Calculated properties

[r2SCAN+rVV10] AgCuCdSiTe4 in I-4: bulk modulus K = 52 GPa
[r2SCAN meta-GGA] C3V2Zr2 in C2/m: bulk modulus K = 208 GPa
[r2SCAN meta-GGA] Bi2In2Sc5 in Cmce: bulk modulus K = 68 GPa
[r2SCAN meta-GGA] GeTeTm2 in R-3m: bulk modulus K = 67 GPa
[r2SCAN+U] Mg2O9V3 in Cc: bulk modulus K = 71 GPa
[r2SCAN+rVV10] AgAl3As2Te2 in Cmm2: bulk modulus K = 61 GPa
[r2SCAN+rVV10] P3Pb4 in R-3m: bulk modulus K = 47 GPa
[r2SCAN meta-GGA] CrRh5 in Cmmm: bulk modulus K = 241 GPa
[r2SCAN+U] BiFe7O32P8 in P1: bulk modulus K = 8 GPa
[r2SCAN meta-GGA] AuPb4 in Ccce: bulk modulus K = 46 GPa
[r2SCAN+U+rVV10] CrGeLiO4 in Imma: bulk modulus K = 153 GPa
[r2SCAN+rVV10] BiHfNi in F-43m: bulk modulus K = 121 GPa
[r2SCAN+rVV10] monoclinic AsFeO4 in P21/c: bulk modulus K = 84 GPa
[r2SCAN meta-GGA] Ga4O9Sb2 in Pbam: bulk modulus K = 108 GPa
[r2SCAN+U] BaF4Ni in Cmc21: bulk modulus K = 63 GPa
[r2SCAN+rVV10] AuBiSb in C2: bulk modulus K = 56 GPa